| Compound | Case | Theory | Remark | s-like net spin within the atom's PAW radius [electrons] | p-orbital spin population in the atom's PAW sphere [electrons] |
|---|---|---|---|---|---|
| reduced-density amorphous InGaZnO4 (ρ = 5.24 g cm⁻³) | O atom (neighbours Ga at 1.81 Å (which has 3 O), Zn at 1.94 Å (4 O), Zn at 1.95 Å (4 O); 2.88 Å from the defect) at an O vacancy (charge +1; the missing O was bonded to 2 Ga and 1 Zn; nearest metals Ga at 1.7 Å, Ga at 1.8 Å, Zn at 3.3 Å, Ga at 3.9 Å and In at 3.9 Å) | HSE06 on r2SCAN geometries | a learned potential made the glass; this form is never the stable one in HSE06 | 0.005 | 0.047 |